## gaseous IrH, name: iridium monohydride
ωB97M-V//ωB97X-D3(BJ) results
Ir 6s character of the excess-electron orbital in the relaxed anion: 65 %
Ir 5d character of the excess-electron orbital in the relaxed anion: 29 %
excess-electron orbital weight outside the occupied free-atom shells (relaxed anion): 6 %
RMS orbital radius of the additional electron in the relaxed negative ion: 2.0 Å

## gaseous IrH(CO), name: carbonylhydridoiridium
ωB97M-V//ωB97X-D3(BJ) results
Ir 6s character of the excess-electron orbital in the relaxed anion: 50 %
Ir 5d character of the excess-electron orbital in the relaxed anion: 46 %
RMS orbital radius of the additional electron in the relaxed negative ion: 1.6 Å

## gaseous Ir(PH3), name: (phosphine)iridium
ωB97M-V//ωB97X-D3(BJ) results
remark: a ground state's spin is unsure
Ir 6s character of the excess-electron orbital in the relaxed anion: 38 %
Ir 5d character of the excess-electron orbital in the relaxed anion: 15 %
P 3s character of the excess-electron orbital in the relaxed anion: 10 %
P 3p character of the excess-electron orbital in the relaxed anion: 10 %
excess-electron orbital weight outside the occupied free-atom shells (relaxed anion): 26 %
RMS orbital radius of the additional electron in the relaxed negative ion: 2.6 Å

## gaseous IrF, name: iridium monofluoride
ωB97M-V//ωB97X-D3(BJ) results
Ir 6s character of the excess-electron orbital in the relaxed anion: 55 %
Ir 5d character of the excess-electron orbital in the relaxed anion: 16 %
F 2p character of the excess-electron orbital in the relaxed anion: 12 %
excess-electron orbital weight outside the occupied free-atom shells (relaxed anion): 15 %
RMS orbital radius of the additional electron in the relaxed negative ion: 1.8 Å